| Crystal | Case | Theory | Remark | min E_seg vs. interstitial solute in bulk Ru (E_seg < 0: segregation favored) [eV] |
|---|---|---|---|---|
| B in hcp Ru at the symmetric tilt grain boundary with boundary plane (101̄3) and rotation axis [12̄10] | solute coverage of one atom per 0.67 nm² | RPBE | the same calculation in r2SCAN missed its lab check | -1.81 |